Simulation summary

## hexagonal molybdenum mononitride (P6_3/mmc, no. 194)
OFR2 results
mean density of states in a window of roughly ±0.4 eV centred on EF: 0.414 states/eV per atom